## MgZnO2 in P-6m2
LDA results
calculated energy gap: 1.3 eV
measured: Mg0.5Zn0.5O (alloy): band gap = 4.5 eV (film)

## Lu3GeSe2 in #71
r²SCAN results
Debye temperature from elastic wave velocities: 286.0 K